First-principles data

## Pd8SbTe2 [C2/m]
PET-OMat-S (machine-learned potential) results
bulk modulus: 119 GPa